Simulation summary

According to DFT-r2SCAN, chlorine at the oxygen position complexed with carbon at the aluminum position (Cl(O)–C(Al)) in alpha-alumina (charge 0, C1 symmetry, local vibrational mode: the highest of 2) (remark: its lab check passed, but had no case like this) has a change in harmonic wavenumber when the defect's carbon-12 atom is replaced by carbon-13 of -26.7 cm-1 and a ¹⁶O → ¹⁸O isotope shift of the harmonic frequency for an O atom 1.38 Å from the defect C atom of -14.2 cm-1.

At the r2SCAN + T-matrix and Boltzmann transport level, erbium at the hafnium position (Er(Hf)) in monoclinic hafnium oxide (P2₁/c) (charge state -1, free-carrier scattering neglected, defect concentration 1×10²⁰ cm⁻³, lattice parameters a < b < c) (remark: this method missed its lab check on dopants that give free carriers; the defect's scattering is probably a little low; the host's anharmonic force constants fit less well than usual) shows a lattice thermal conductivity κ_lat in the [100] direction at 300 K of 12.8 W m-1 K-1, a lattice thermal conductivity along the b axis at 300 K of 14.2 W m-1 K-1 and a κ_lat normal to the ab plane at 300 K of 10.9 W m-1 K-1.

At the HISS level, a silicon-on-carbon antisite defect complexed with magnesium at the silicon position (Si(C)–Mg(Si)) in 4H-silicon carbide (C(k) and Si(k) sites, spin moment 2 μB in the +2 charge state and 1 μB in the +1 charge state, with the +1 state in a metastable geometry) (remark: one charge is never the lowest (negative U); it has rearranged away from the named sites; such values missed their lab check) shows a full width at half maximum of the emission band at 0 K for electron capture at charge +2 of 0.36 eV and a photoluminescence linewidth at 0 K for recombination of a valence-band hole with the defect in charge state +1 of 0.39 eV.

At the HISS level, an O vacancy near the interface of amorphous Al2O3 on SnO(001) (6.0 Å into the amorphous Al2O3 from interface 1, total charge +1, reaction: H in the O vacancy → the vacancy + H on a nearby anion) (remark: one path at one site in one model; not checked against measurements) shows a ΔE‡ (forward) of 2.88 eV, a backward barrier of 0.35 eV and an energy change of the reaction (products minus reactants) of 2.53 eV.

At the optB88-vdW//rev-vdW-DF2 level, adsorbed Si₃H₈ splitting into adsorbed SiH₃SiH₂ and adsorbed SiH₃ on the Si-terminated (111) facet of CoSi₂, precovered with 6.3 CH₂CHCH₂ nm⁻² (cell cross-section 1.12 nm^2) (remark: the same calculation in rev-vdW-DF2 missed its lab check on clean surfaces' barriers; the surface itself rearranges; the search may have missed a lower arrangement of the layer; no saddle, and the path may rise further) shows a maximum energy along the proposed reaction path, relative to the adsorbed reactant of 2.84 eV and a barrier along the proposed path, relative to the gas-phase reactant of 2.20 eV.

At the r2SCAN+rVV10 on rescaled r2SCAN geometries level, argon in an interstitial position (Arᵢ) in orthorhombic iridium monosilicide (Pnma) (at 1 bar Ar, assuming no compound formation) (remark: not checked against measurements; the small cell strains the interstitial, raising its energy) shows a log10 of the argon solubility (atoms per host atom) at 100 °C of -116.5, a log10 of the argon solubility (atoms per host atom) at 400 °C of -67.7 and a log10 of the argon solubility (atoms per host atom) at 800 °C of -45.0.

At the DFT (LDA) level, polar orthorhombic (Pca21) Hf0.5Zr0.5O2 with N on 3.12% of the anion sites and compensating vacancies on 1.56% of the O sites ((111) film at 0% biaxial strain, one quasi-random Hf16Zr16O61N2 cell, single domain, axis 1 the long one and 3 along the polarization as counted from fluorite) (remark: not checked against measurements) shows a d33,eff of a clamped film along the film normal of -1.26 pm/V.

According to HSE06-D3(BJ)//r2SCAN+rVV10, the etch step (*O)3Si(CH3) + HF(g) + NH3(g) → (*O)2SiF(CH3) + *OH + NH3(g) (HF breaking the Si-O back bond, with NH3 as the proton's relay) on α-cristobalite SiO2(101) with 4.9 Si-CH3 per nm² (1.63 nm² cell) (remark: not checked against measurements) has a combined adsorption energy E_ads of both molecules in the pre-reaction complex (negative if favourable) of -0.97 eV, a net energy change from isolated reactants to isolated products of 0.14 eV, a rxn energy (sep. reactants → sep. products, best site found) of -0.36 eV and a ΔE (separated reactants → adsorbed products) of -0.04 eV.

At the DFT-HSE06 level, bismuth at the selenium position (Bi(Se)) in hexagonal cadmium selenide (remark: spin-orbit coupling matters here, and is left out; not checked against measurements) shows a (+/3+) transition level above the valence band of 0.41 eV, a (+/3+) transition level below the conduction band of 1.17 eV, a (0/+) donor level above the valence band of 0.57 eV, a (0/+) donor level below the conduction band of 1.02 eV, a (-/0) acceptor level above the valence band of 1.07 eV and a (-/0) acceptor level below the conduction band of 0.51 eV.

According to optB88-vdW//rev-vdW-DF2, the reaction Ti(C6H6)2* → Ti(cyclo[CCHCHCHCHCH])(C6H6)* + H* on Si-terminated C54-TiSi2(111) precovered with 7.7 CH3 per nm² (cell cross-section 1.82 nm^2) (remark: the same calculation in rev-vdW-DF2 missed its lab check on clean surfaces' barriers; the surface itself rearranges; the layer rearranges into a higher form than its reference, and a lower one may exist; the barrier may be too low, as DFT didn't follow the whole path; it binds differently on the clean surface) has a coverage-induced shift of the transition-state energy from its clean-surface value, both relative to the gas phase of 2.14 eV.

At the CCSD(T)//ωB97X-D3(BJ) level, gaseous RuO4 (name: ruthenium tetroxide) (remark: not checked against measurements; a large triples correction; this method's vertical and adiabatic electronic energies are in an impossible order, so at least one is poor) shows a vertical detachment energy of the anion of 2.61 eV.

According to ωB97X-D3(BJ), the vapor-phase protolysis Si(CH₃)₃(N(CH₃)₂) + HBr -> SiBr(CH₃)₃ + HN(CH₃)₂ has a ΔSr(T = 298 K, P = 1 bar) of 14.6 J/(mol K) and a zero-point energy difference (products minus reactants) of 13.8 kJ mol⁻¹.